Compound  System  Theory  Remark  a_iso(²⁷Al) [MHz]  ²⁷Al anisotropic hyperfine constant b (A∥ = a + 2b) [MHz]
wurtzite AlN  V(Al)-Ga(Al) associate, charge 0, spin 3/2, about Cs symmetry, nucleus: Al with 4 N at 1.86 to 1.89 Å, 1.86 Å from the atom with the most spin, mean of 2 alike, the lower in isotropic coupling's size of 2 such  DD-PBE0 on HSE06 geometries  the isotropic part lacks core polarization  -7.94  0.39